Calculations on Ag2LiAsO4 (P-42c) with a fit to the RPA's screening (on r2SCAN's bands) yield an inverse screening radius of 1.36 Å⁻¹. Calculations on aluminium phosphate (P21) with a fit to the RPA's screening (on r2SCAN's bands) yield an inverse screening radius of 1.35 Å⁻¹. With a fit to the RPA's screening (on r2SCAN's bands), we obtain for bismuth oxide fluoride (P213) an inverse screening radius of 1.27 Å⁻¹. With a fit to the RPA's screening (on r2SCAN's bands), we obtain for gallium(III) oxide (Fddd) an inverse screening radius of 1.45 Å⁻¹. Calculations on magnesium metasilicate (Fmmm) with a fit to the RPA's screening (on r2SCAN's bands) yield an inverse screening radius of 1.30 Å⁻¹. With a fit to the RPA's screening (on r2SCAN's bands), we obtain for Mg3MoN4 (Fmm2) an inverse screening radius of 1.40 Å⁻¹. With a fit to the RPA's screening (on r2SCAN's bands), we obtain for K2NiF4-type C2S (I4/mmm) an inverse screening radius of 1.52 Å⁻¹. Calculations on Be2ZnSi3N6 (Pm) with a fit to the RPA's screening (on r2SCAN's bands) yield an inverse screening radius of 1.48 Å⁻¹.